Computed values

## Ta6Ni8Be15 (#225)
DFT (r2SCAN) results
magnetic moment: 0.00 μB/atom